First-principles data

formula  symmetry  case  method  calculated electronic band gap [eV]
Mg$_{2}$Hg$_{4}$Se$_{5}$S  Cm, No. 8  +1.5% biaxial strain in (100), no Poisson relaxation  BEEF-vdW  0.2
AlBAsSb  Pmm2, No. 25  -0.5% biaxial strain parallel to (001)  hybrid DFT (HSE06)  0.0